Si$_4$O$_5$N$_2$/Si(001), Si dangling bond (backed by three Si, a model of the Pb1 centre) with added O near the interface, distance from interface 2 into the Si: 1.1 Å by HISS (remark: one site in one model; the site was built around H, so may be tight; a lower structure may be missing; the passivant also bonds to other atoms; not checked against measurements) => binding energy (positive if bound) relative to a free O atom (charge -1 before and after) 5.94 eV, binding energy (positive if bound) relative to a free O atom (Fermi level at mid-gap of Si) 5.17 eV, binding energy (positive if bound) relative to a free O atom (Fermi level at the CBM of Si) 5.87 eV
Si dangling bond (backed by two Ge and one O) with added O near the interface of HfO2/SiO2 on Si0.75Ge0.25(001) strained to Si, in Si$_{0.75}$Ge$_{0.25}$, 0.4 Å from interface 4 (lower (001) face of Si$_{0.75}$Ge$_{0.25}$, against SiO$_2$) by r2SCAN (remark: one site in one model; the site was built around H, so may be tight; a lower structure may be missing; the passivant also bonds to other atoms; includes a wider rearrangement of the stack; not checked against measurements) => binding energy (positive if bound) relative to a free O atom (charge -1 before and after) 7.02 eV, binding energy (positive if bound) relative to a free O atom (Fermi level at the VBM of Si0.75Ge0.25) 6.54 eV, binding energy (positive if bound) relative to a free O atom (Fermi level at mid-gap of Si0.75Ge0.25) 6.83 eV, binding energy (positive if bound) relative to a free O atom (Fermi level at the CBM of Si0.75Ge0.25) 7.02 eV
Si dangling bond with three C neighbors and an added O atom near the polar 4H-SiC/SiO$_2$ interface, distance from interface 1 0.8 Å, within 4H-SiC, (0001) Si-face in contact with SiO$_2$ by HSE06 (remark: one site in one model; the site was built around H, so may be tight; a lower structure may be missing; the passivant also bonds to other atoms; not checked against measurements) => binding energy (positive if bound) relative to a free O atom (charge -1 before and after) 7.02 eV, binding energy (positive if bound) relative to a free O atom (Fermi level at mid-gap of 4H-SiC) 5.38 eV, binding energy (positive if bound) relative to a free O atom (Fermi level at the CBM of 4H-SiC) 7.02 eV